Simulation summary

Formula & Symmetry & Theory & Energy difference ΔE with respect to the I41/acd phase [meV/atom] \\
\hline
cubic KC & F-43m, #216 & PET-OMAD-S (machine-learned potential) & 2874 \\